Calculated properties

orthorhombic Se1 Si1 [Pnma] by DFT (r2SCAN) -> compression modulus 22 GPa